Calculated properties

orthorhombic Cs2Rb2TeSe [Imma]; optB88-vdW (remark: doubtful: it includes the strain energy of another functional's geometry); mixing energy relative to CsRbTe and CsRbSe in the P4/nmm structure 5.160 meV atom⁻¹